Computed values

1. SiH3* on Si-terminated PtSi(011) (b < a < c) at a preadsorbed F coverage of 5.1 nm⁻², 1.58 nm² cell: rev-vdW-DF2 (remark: this method missed its lab check on clean surfaces) E_f (vs. SiH4(g), H2(g)) -0.39 eV, adsorption energy relative to that on the clean surface (positive = destabilized) 0.51 eV
2. amorphous ternary oxide containing indium and zinc in a mole ratio of 5 to 1, O atom (neighbours In at 2.12 Å (which has 5 O), In at 2.12 Å (6 O), In at 2.18 Å (6 O), Zn at 2.32 Å (5 O)), defect-free, quenched sample 7, 1 eV broadening, energy scale calibrated to ZnO's measured peak: r2SCAN with half a core hole (remark: such values missed their lab check; a learned potential made the glass) E_onset (O K-edge, σ = 0.25 Mb) 531.37 eV, absorption-weighted mean photon energy ⟨E⟩ at the O K edge from 528 to 548 eV 538.37 eV, position of the 1st of 4 absorption peaks at the O K edge 533.9 eV, energy of the 2nd of 4 maxima in the oxygen K-edge X-ray absorption spectrum 538.5 eV, O K-edge XANES peak position (peak 3 of 4) 540.6 eV, O K-edge XAS peak position (4th of 4 peaks) 545.3 eV
3. initially bare 4H-SiC(11-20) after adsorption of 1.9 Cl per nm², reaction Cl(g) → Cl(surface), 1.07 nm² cell: rev-vdW-DF2//r2SCAN+rVV10 (remark: r2SCAN+rVV10 missed its lab check on metals) integral reaction energy at this coverage, averaged from zero coverage -3.58 eV
4. the gas-phase ligand exchange Al(N(CH3)2)3 + Si2H6 → AlH(N(CH3)2)2 + CH3N(CH3)SiH2SiH3: transition-state theory with Eckart tunneling on ωB97M-V//ωB97X-D3(BJ) (remark: not checked against measurements) base-10 logarithm of the high-pressure-limit probability of reaction per collision at 100 °C -8.2, base-10 logarithm of the high-pressure-limit probability of reaction per collision at 200 °C -7.7, base-10 logarithm of the high-pressure-limit probability of reaction per collision at 300 °C -7.4, base-10 logarithm of the high-pressure-limit probability of reaction per collision at 400 °C -7.1
5. A-La2O3, antimony incorporated on the lanthanum sublattice (Sb_La), charge +1, spin 1/2, about C3v symmetry, nucleus: La with 7 O at 2.38 to 2.78 Å, 5.3 Å from the atom with the most spin, mean of 3 alike: DD-PBE0 on HSE06 geometries (remark: this charge is never the stable one; the isotropic part lacks core polarization) isotropic HFCC for lanthanum-139 6.77 MHz, anisotropic ¹³⁹La hyperfine coupling constant b (A∥ = a + 2b) 0.21 MHz
6. Ir(acac)3* → Ir(CH3C(O)CC(CH3)O)(acac)2* + H* step on iridium (211) bearing 1.1 adsorbed acetylacetonate per nm², 1.82 nm² cell, acac: acetylacetonate: harmonic transition-state theory on rev-vdW-DF2 (remark: this method missed its lab check on clean surfaces' barriers; any barrier to entering the layer is left out; may be too fast, as any rise to the separated fragments isn't counted) log₁₀ of the reaction probability per gas-surface collision at 300 °C, without blocking by the layer 0.0
7. initially bare amorphous HfO2, then with 15.1 HF per nm² added, recoil ejection of HfF3 from the surface, kick along the outward normal to the group HfF3 as a whole, which has 3 Hf-F bonds to the surface and whose Hf lies 1.54 Å below the highest atom, 1.19 nm² cell at 0 K, one trajectory after a recoil of 14.88 eV, the departing fragment being the kicked atoms with any ligands that hung on them, less any that have broken away: r2SCAN molecular dynamics (remark: may be off, as the trajectory didn't conserve energy well; a learned potential made the glass) spin moment integrated in the departing fragment's atomic spheres at 131.8 fs 0.00 μ_B, spin moment integrated in the departing fragment's atomic spheres at 154.3 fs 0.00 μ_B, spin moment integrated in the departing fragment's atomic spheres at 178.3 fs 0.00 μ_B, spin moment integrated in the departing fragment's atomic spheres at 200.8 fs 0.00 μ_B
8. α-cristobalite SiO2(101) with 4.9 single silanols per nm², reaction O-Fe(C5H5)* + N2H4 → O-Fe(NHNH2)* + CpH (co-reactant's ligand exchange; following O-H* + FeCp2 → O-Fe(C5H5)* + CpH; the grafted Fe is bonded to one O and one OH of the surface), 1.63 nm² cell: RPBE//r2SCAN+rVV10 (remark: r2SCAN+rVV10 missed its lab check on barriers; a lower path may exist) surface reaction barrier from the adsorbed reactant, E_act 1.44 eV, ΔE‡ measured from the infinitely separated reactants 0.79 eV, E_a,rev (from adsorbed products) 0.84 eV, overall barrier height, largest energy difference between any state and a later, higher one, counting desorption 1.44 eV
9. vapor-phase conversion of Pt(PF3)3 into PtHI(PF3)3 via HI oxidative addition: PBE0-D3(BJ)//ωB97X-D3(BJ) (remark: the same calculation in ωB97M-V missed its lab check on activation energies; a lower saddle may exist; part of the path wasn't followed, so the barrier may be higher) 298 K enthalpy of the transition structure on the singlet PES relative to infinitely separated reactants -20.4 kJ/mol
10. 2H-WS2, palladium incorporated on the tungsten sublattice (Pd_W): r2SCAN+rVV10 with HSE06 band edges (remark: unreliable, as a larger cell changes the relaxation energy greatly) relaxation energy E_rel (electron capture, initial charge 0) 0.13 eV
11. tetragonal SrTiO3 in I4/mcm, Mg on Ti's site next to interstitial H, charge -1, atom: Mg with 6 O at 1.95 to 2.08 Å and 1 H at 1.98 Å, part of the defect: r2SCAN ground-state q_Bader(Mg) 1.67 e
12. zinc blende GaP in F-43m, rhodium incorporated on the gallium sublattice (Rh_Ga), net spin 1 μB at charge +1 and 0 μB at charge 0: HISS (remark: the spin is unsure; a lower electronic state was found; such values missed their lab check) free-to-bound emission linewidth at 0 K (hole capture in charge state 0) 0.16 eV
13. clean Ge(100)-p(2×2) surface with asymmetric dimers, I atom (bonded to Hf, and to Ge of the surface; I-Hf 2.86 Å, I-surface Ge 2.92 Å; one of 2 alike) of intact adsorbed HfI4, coverage 0.78 per nm²: HSE06 ΔSCF on r2SCAN+rVV10 geometries (remark: not checked against measurements) I 3d5/2 binding energy minus that of I bonded to Hf in gaseous HfI4 -1.60 eV
14. bare W(110) surface, O atom (in C5H7O2; bonded to C, and to 2 W of the surface) of the adsorbed product of the step Cu(acac)2 → Cu(acac)* + acac*, coverage 0.88 per nm²: r2SCAN ΔSCF on r2SCAN+rVV10 geometries (remark: not checked against measurements; the product may have lower forms) shift in O 1s core ionisation energy (binding energy plus adsorbate-free surface work function) relative to oxygen attached to 2 H in H2O gas -3.35 eV, initial-state O 1s binding energy shift (vs. O bound to 2 H in gaseous H2O, work function of the adsorbate-free surface added) 2.03 eV, final-state (FS) term of the O 1s CLS (ref. O bound to 2 H in H2O gas, adsorbate-free surface WF added) -5.38 eV
15. reaction Zr(MeCp)2* + H* → Zr(MeCp)* + MeCpH* on Al-terminated D023-ZrAl3(110), MeCpH: 1-methylcyclopentadiene: rev-vdW-DF2 (remark: the saddle is only one stage's, and another may be higher; DFT didn't follow the whole path; an earlier saddle may be higher) d(Zr–C) at the transition state for the bond being cleaved 2.65 Å, TS C···H distance (bond formation) 1.57 Å, abs(ν_imag) at the TS, rigid slab 1079 1/cm, net adsorbate charge at the transition state from Bader analysis -0.28 e, zero-point energy correction to the forward activation energy -0.02 eV
16. interstitial H near the interface of HfO2 on In-terminated InAs(001), 6.2 Å into the InAs from interface 1, the upper cation-terminated (001) face of InAs against HfO2, bonded to 1 As at charge +1, bonded to 1 In at charge -1: HSE06 (remark: one site in one model; one charge is only metastable; its depth differs with its charge; this method missed its lab check) thermodynamic transition level ε(0/-1) relative to the valence band maximum of amorphous HfO2 3.11 eV, E_C − E_t (0/-1, a-HfO2) 2.45 eV
17. polar orthorhombic (Pca21) ZrO2 with Al on 6.25% of the cation sites and compensating vacancies on 1.56% of the O sites, with the dopants filling adjacent cation planes in turn, normal to the polar phase's c axis, stress-free, Zr30Al2O63 cell, single domain, axis 1 the long one and 3 along the polarization as counted from fluorite: r2SCAN (remark: not checked against measurements) piezoelectric stress constant e33 -1.66 C/m², piezoelectric stress constant e31 -2.49 C/m², piezoelectric stress constant e32 -1.83 C/m², piezoelectric stress constant e15 -0.42 C/m², piezoelectric stress constant e24 0.59 C/m²
18. amorphous ternary oxide containing indium and zinc in a mole ratio of 1 to 2, O atom (bonded to 2 In and 2 Zn; 2.89 Å from the defect) at an O vacancy (charge +2; the missing O was bonded to 4 Zn; nearest metals Zn at 2.0 Å, Zn at 2.1 Å, Zn at 2.3 Å, Zn at 2.5 Å and Zn at 3.5 Å): HSE06 on r2SCAN geometries (remark: such values missed their lab check; a learned potential made the glass; includes a lasting rearrangement of the glass) ¹⁷O quadrupole coupling constant (C_Q) -2.08 MHz
19. O vacancy close to the o-HfO2(100)/a-Al2O3 heterointerface, 5.9 Å into the orthorhombic HfO2 from interface 1, at a site bonded to 3 Hf, Fermi level at the VBM of orthorhombic HfO2, against O2 molecules: r2SCAN (remark: one site in one model; the defect moves or rebonds away from this site; not checked against measurements) E_f (q = +2) -1.06 eV
20. amorphous ternary oxide containing gallium and zinc in a mole ratio of 1 to 1, O atom (bonded to 4 Zn at 1.92 to 2.03 Å), defect-free, quenched sample 3: r2SCAN (remark: such values missed their lab check; a learned potential made the glass) ¹⁷O quadrupole coupling constant (C_Q) -2.67 MHz, asymmetry parameter η of the electric field gradient tensor 0.39
21. a shorted capacitor of tetragonal (P4mm) PbTiO3 (001) between Ir(001) electrodes, 16 cation planes thick, ending in TiO2 below and PbO above, fcc Ir strained to fit the film, abrupt single-domain model, at the top electrode: r2SCAN+rVV10 (remark: this method missed its lab check; carriers spilled into the film in r2SCAN+rVV10, so barriers and fields reflect a pinned band edge, not the interface; includes any change in the interface's bonding) ΔΦ_B for electrons (P away from electrode − P toward electrode) -0.28 eV, effective electrode screening length (λ_eff) -0.015 Å
22. monoclinic ZrO2 in P21/c, Fe on Zr's site, charge -1, 5 unpaired electrons, no free-carrier scattering, 1e20 defects/cm³, averaged over directions: PBEsol (partly with r2SCAN force constants) + T-matrix and Boltzmann transport (remark: the same calculation in r2SCAN missed its lab check on dopants that give free carriers; the defect's scattering is probably a little low; leaves out scattering by the defect's spin or reorientation; the host's anharmonic force constants fit less well than usual) lattice contribution to the thermal conductivity at 200 K 13.8 W/(m K), lattice contribution to the thermal conductivity at 400 K 7.13 W/(m K), lattice contribution to the thermal conductivity at 600 K 5.05 W/(m K)
23. tin oxide SnO2 in P42/mnm, rutile-type structure, in shear on (001) along [010], other stresses relaxed: r2SCAN shear stress (true) at 21% applied shear strain 18.2 GPa, shear stress (true) at 24.5% applied shear strain 20.4 GPa, shear stress (true) at 28% applied shear strain 22.6 GPa, shear stress (true) at 31.5% applied shear strain 24.6 GPa, shear stress (true) at 35% applied shear strain 25.8 GPa, shear stress (true) at 35.9% applied shear strain 25.5 GPa
24. C54 TiSi2 (131) twin boundary with Mg substituting for Ti, 1.37 solute atoms per nm², with a the shortest axis and c the longest: PBEsol + Landauer transport (remark: the same calculation in r2SCAN missed its lab check on pure metals' clean boundaries; may not be converged) ΔRA relative to the clean boundary 0.050 fΩ m², RA product 1.97 fΩ m², average reflection probability R 55.1 %, areal Landauer conductance 0.2799 ×10¹⁵ S/m²
25. ruthenium(0001) carrying a quarter monolayer of oxygen in hcp hollows, (2×2), band of the Mo-O stretch of O bonded to Mo and two Ru (one mode per cell) at the reacting site after the step MoO2Cl2 → MoO2Cl* + Cl*, 1.0 nm² cell: rev-vdW-DF2 (remark: not checked against measurements; the product may have lower forms) infrared intensity I_⊥ (per cell, field perpendicular to the surface plane) 2.3 km/mol
26. bare Cu2O(111) surface, Al atom (in C4H10AlO; bonded to O and C, and to 2 O of the surface) of reacted AlMe2(OiPr) (split into C4H10AlO (on Cu and O) and CH3 (on O)), coverage 0.81 per nm²: r2SCAN on r2SCAN+rVV10 geometries (remark: another termination may be more stable; the surface is metastable, as it has a lower form; includes a rearrangement of the slab; other products may be lower) Bader atomic charge q(Al) in the electronic ground state 2.41 e, Q_Bader of Al (final state, incl. core-hole charge) 2.74 e, ΔN_Bader of the adsorbate (core-hole state minus ground state, overestimates charge transfer) 0.24
27. alpha-Ga2O3, scandium incorporated on the gallium sublattice (Sc_Ga): DD-RSH-CAM shortest Sc–O separation, defect charge 0 2.01 Å, Δr(Sc) from the lattice site, q = 0 0.03 Å
28. otherwise H-covered Si(110), band of the bend of SiH bonded to three Si (the lower in wavenumber of 2 such; 2 modes per cell) at the reacting site after the step Ge2H6(g) → GeH3* + GeH3* (at two bonded surface atoms (bare Ge and bare Ge)), 1.3 nm² cell: PBEsol (remark: the product may have lower forms) intensity-weighted mean harmonic frequency 577 1/cm
29. RuTi in Pm-3m, Sb migration by the vacancy mechanism, on Ti's site, paired with a vacancy of Ti: r2SCAN (remark: this method missed its lab check) Q at fixed vacancy concentration 2.46 eV
30. cubic Y2O3, complex formed by hydrogen at an interstitial site and germanium incorporated on the yttrium sublattice (H_i–Ge_Y), charge +1, spin 1/2, on the Y site with 6 O at a mean 2.28 Å, about C1 symmetry, nucleus: O with 3 Y at 2.23 to 2.25 Å, 2.59 Å from the atom with the most spin: HSE06 (remark: this charge is never the stable one) ¹⁷O A-tensor eigenvalue of smallest magnitude -24.8 MHz, ¹⁷O principal hyperfine coupling constant (middle by magnitude) -24.9 MHz, ¹⁷O principal hyperfine coupling constant (largest in magnitude) -61.1 MHz, core spin-polarisation contribution to A_iso(¹⁷O) 9.85 MHz
31. restructured form of amorphous InGaZnO4 with OH, recoil ejection of OH from the surface, kick along the outward normal to the group OH as a whole, which has 2 O-Zn bonds to the surface and whose O lies 0.61 Å below the highest atom, 1.16 nm² cell at 0 K: r2SCAN (remark: a learned potential made the glass) mean d_O-Zn to the surface prior to the kick 1.96 Å, initial O-H bond length within the group 0.96 Å, pre-recoil total Bader charge of the fragment -0.65 e, net atomic charge from Bader analysis of the O atom about to be kicked -1.29 e, mean Bader charge on the bonded Zn neighbors before the kick 1.31 e
32. interstitial boron just below the copper (110) surface, 1.8 B atoms/nm², most stable site up to 2.15 Å deep: BEEF-vdW on rescaled rev-vdW-DF2 geometries (remark: the same calculation in rev-vdW-DF2 missed its lab check on pure metals; a host atom moved far off its site) B absorption energy E_abs referenced to gas-phase BH3 − 3/2 H2 (negative values are exothermic) 0.40 eV, energy relative to the adsorbed state B* -0.03 eV